According to DFT (r2SCAN), Zr₅ScSn₂ (space group I4/mmm) has a ΔEf of -0.41 eV atom⁻¹. According to PBEsol+D3(BJ), GaAlAsSb (space group P-4m2) has a theoretical widest band gap in the vicinity of the Fermi level of 0.423 eV and a theoretical E_LUMO − E_HOMO of 0.423 eV. At the hybrid DFT (HSE06) level, the (010) surface of CsRbO2Cl (space group Cm) (9.7 Å film) shows an ionization energy of 4.40 eV. According to HISS, the (100) surface plane of Cu₂ZrS₃ (space group C2/m) (9.1 Å film) has an electron affinity of 3.70 eV.